We ran r²SCAN on AgSbSe2 (space group C2/c) and found that its calculated E_gap is 0.2 eV. When AgSbSe2 (Fm-3m) is measured, the band gap is 0.58 eV (298 K).